Calculated properties

cubic MnRh2O4 in Fd-3m, No. 227 by DFT-PBE (remark: not the ground state) => maximum site-projected spin moment 4.266 μB
orthorhombic MnZnF2Cl2 (100) surface in Cmmm, No. 65, 6.8 Å film by DFT-PBEsol => maximum site-projected spin moment 3.850 μB
Li2VAlO4 in Pmmn, (100) surface, 6.0 Å film by DFT-PBEsol => maximum site-projected spin moment 1.382 μB
Rb3Cr2Cl9 in P63/mmc by DFT (LDA) => maximum site-projected spin moment 3.007 μB